According to r²SCAN+rVV10, HCl adsorbed on low-cristobalite SiO2(101) with a surface Cl density of 4.9 nm⁻² (0.61 intact molecules per nm²) (remark: not checked against measurements) has an adsorption energy (negative if bound) of -0.19 eV.

At the r²SCAN+rVV10 level, NH3/Si(111):F, with each top-layer Si bonded to a single F (0.87 intact molecules per nm²) (remark: not checked against measurements; an idealized termination) shows an adsorption energy (negative if bound) of -0.42 eV.